First-principles data

According to r2SCAN, a Li dopant on a Zn site (LiZn) in ZnO (charge -1, C3v symmetry, local vibrational mode: the highest of 2, 2-fold degenerate, in a phonon gap) (remark: its lab check passed, but had no case like this) has a Δω_harm (⁷Li → ⁶Li at the defect) of 2.6 cm⁻¹.
At the r2SCAN level, the Li-H pair (Li_Zn–Hᵢ) in ZnSe (charge 0, C3v symmetry, local vibrational mode: the 3rd highest of 3, a bend or wag of H across its bond to Se, 2-fold degenerate) (remark: the cell may be too small; less sure, as it changed much with one k-point) shows a harmonic frequency shift on replacing the defect's hydrogen with deuterium of -102.7 cm⁻¹, a harmonic H/D frequency ratio with the defect's H replaced by D of 1.345 and a Δω_harm (⁷Li → ⁶Li at the defect) of 1.9 cm⁻¹.
According to r2SCAN, interstitial N in 3C-SiC (space group F-43m) (3C polytype, charge -1, C1 symmetry, local vibrational mode: the 2nd highest of 2, mostly of atoms other than the defect's N) (remark: may lie within the host's longitudinal optical band) has an isotopic shift in harmonic frequency on replacing the defect's ¹⁴N with ¹⁵N of -2.3 cm⁻¹.
At the r2SCAN level, the B-Mg pair (BAl–MgAl) in AlN (charge +1, Cs symmetry, local vibrational mode: the 2nd highest of 2) (remark: may lie within the host's longitudinal optical band) shows an isotopic shift Δν in the harmonic approximation (¹⁰B relative to ¹¹B at the B atom of the defect) of 25.8 cm⁻¹.
According to r2SCAN, O on Se's site next to P on Se's site in 2H-WSe2 (space group P63/mmc) (2H polytype, at the measured lattice, charge -1, C3v symmetry, local vibrational mode: the 2nd highest of 5, 2-fold degenerate) has a harmonic ¹⁶O → ¹⁸O isotope shift for the defect O atom of -26.1 cm⁻¹.
According to r2SCAN, the S-vacancy pair (SAs–VIn) in CuAu-I ordered InGaAs₂ (In and Ga in alternate (001) planes (the real alloy is mostly random), charge -2, Cs symmetry, local vibrational mode: the only one) (remark: may lie within the host's longitudinal optical band) has a vibrational isotope shift Δν in the harmonic approximation with the defect's S changed from ³²S to ³⁴S of -5.6 cm⁻¹.
At the r2SCAN level, the C-vacancy pair (CS–VW) in 2H-WS₂ (2H polytype, at the measured lattice, charge -2, C1 symmetry, local vibrational mode: the 3rd highest of 4) shows a harmonic isotopic shift Δν relative to ¹²C on ¹³C labeling of the defect's C atom of -18.7 cm⁻¹.
According to r2SCAN, the Be-N pair (BeGa–NAs) in GaAs (charge -1, C3v symmetry, local vibrational mode: the 4th highest of 4, 2-fold degenerate) has an isotopic shift in harmonic frequency on replacing the defect's ¹⁴N with ¹⁵N of -2.5 cm⁻¹.
At the r2SCAN level, the Be-Si pair (BeGa–SiGa) in GaN (charge 0, Cs symmetry, local vibrational mode: the 8th highest of 9, in a phonon gap) (remark: its lab check passed, but had no case like this) shows a harmonic vibrational frequency shift on substituting ³⁰Si for the defect's ²⁸Si of -5.9 cm⁻¹.
At the r2SCAN level, Li on Ga's site next to S on O's site in beta-Ga2O3 (space group C2/m) (charge +2, at a 6-fold site of Ga and a 4-fold site of O, C1 but nearly Cs symmetry, local vibrational mode: the highest of 2) (remark: its lab check passed, but had no case like this) shows a vibrational isotope shift Δν in the harmonic approximation with the defect's S changed from ³²S to ³⁴S of -6.4 cm⁻¹.
At the r2SCAN level, Al on Hf's site next to C on O's site in HfZrO4 (space group Pc) (polar orthorhombic phase, Hf and Zr in alternate (001) planes, charge +3, at a 3-fold site of O, C1 symmetry, local vibrational mode: the highest of 3) (remark: its lab check passed, but had no case like this) shows a harmonic isotopic shift Δν relative to ¹²C on ¹³C labeling of the defect's C atom of -32.4 cm⁻¹ and a harmonic isotopic shift on replacing ¹⁶O with ¹⁸O at a site 1.29 Å from the defect's C of -21.3 cm⁻¹.
At the r2SCAN level, the Zn-H pair (Zn_Cu–Hᵢ) in Cu₂O (space group Pn3̄m, no. 224) (charge 0, C1 but nearly Cs symmetry, local vibrational mode: the highest of 3, mainly a stretch of Zn-H) (remark: the structure may be metastable in r2SCAN) shows a harmonic frequency shift on replacing the defect's hydrogen with deuterium of -452.3 cm⁻¹ and a harmonic H/D frequency ratio with the defect's H replaced by D of 1.403.